Computed values

Calculations on BaMg2F6 [P4/mmm] with r²SCAN yield an average Bader volume of Ba of 20.7 Å³, an average Bader volume of Mg of 4.7 Å³ and an average Bader volume of F of 15.3 Å³. With r²SCAN+rVV10, we obtain for Rb7O2I3 [Cmmm] an average Bader volume of Rb of 29.2 Å³, an average Bader volume of O of 20.8 Å³ and an average Bader volume of I of 58.9 Å³. With r²SCAN, we obtain for Ag2AuSiS4 [I-42m] an average Bader volume of Ag of 21.2 Å³, an average Bader volume of Au of 24.5 Å³, an average Bader volume of Si of 5.9 Å³ and an average Bader volume of S of 24.9 Å³. With r²SCAN, we obtain for Y4MgZn2Al [R-3m] an average Bader volume of Y of 18.9 Å³, an average Bader volume of Mg of 19.2 Å³, an average Bader volume of Zn of 32.1 Å³ and an average Bader volume of Al of 33.7 Å³. Calculations on BaNiUS4 [P-1] with r²SCAN yield an average Bader volume of Ba of 26.7 Å³, an average Bader volume of Ni of 11.8 Å³, an average Bader volume of U of 19.1 Å³ and an average Bader volume of S of 26.6 Å³. Calculations on BaNiAl4 [Pmma] with r²SCAN yield an average Bader volume of Ba of 28.4 Å³, an average Bader volume of Ni of 30.9 Å³ and an average Bader volume of Al of 16.3 Å³. Calculations on PdAuBi4 [P21/c] with r²SCAN+rVV10 yield an average Bader volume of Pd of 21.1 Å³, an average Bader volume of Au of 25.2 Å³ and an average Bader volume of Bi of 28.3 Å³. With r²SCAN+rVV10, we obtain for SnSiTe3 [C2/m] an average Bader volume of Sn of 26.4 Å³, an average Bader volume of Si of 17.2 Å³ and an average Bader volume of Te of 41.7 Å³.